[optB88-vdW] SnPb3C2Ge2 in No. 25, under biaxial strain of -0.8% in the (001) plane: DOS near EF (about ±0.2 eV) = 0.283 states/eV per atom